Simulation summary

PdAuAg₄ (C2/m)
functional: DFT-r2SCAN
electronic DOS in a window of about ±0.2 eV centered on the Fermi energy: 0.251 states/eV per atom